4H-carborundum, bromine atom occupying a carbon lattice site (BrC), at the 2b Wyckoff position with 4 Si nearest neighbours, average distance 1.88 Å / r2SCAN / N$_{unpaired}$ (q = +3) 0.0 / N$_{unpaired}$ (q = +2) 1
zinc-blende boron nitride, interstitial ruthenium ($\mathrm{Ru_{i}}$) / r2SCAN (remark: the spin is unsure; a lower state may be missing) / N$_{unpaired}$ (q = +2) 0.0 / N$_{unpaired}$ (q = +1) 1 / N$_{unpaired}$ (q = 0) 0.0 / N$_{unpaired}$ (q = -1) 1 / N$_{unpaired}$ (q = -2) 0.0 / m$_{loc}$(Ru), q = +1, PAW-sphere projection 0.09 μB
rutile (titanium(IV) oxide), palladium atom occupying a titanium lattice site (PdTi) / r2SCAN (remark: the spin is unsure; a lower state may be missing) / N$_{unpaired}$ (q = -3) 1 / N$_{unpaired}$ (q = -4) 0.0 / m$_{loc}$(Pd), q = -3, PAW-sphere projection 0.83 μB
diarsenic triselenide in C2/m, interstitial ruthenium ($\mathrm{Ru_{i}}$) / r2SCAN+rVV10 (remark: a lower state may be missing; the spin is unsure; the guest may have taken a host atom's site) / N$_{unpaired}$ (q = +3) 1 / m$_{loc}$(Ru), q = +3, PAW-sphere projection 0.51 μB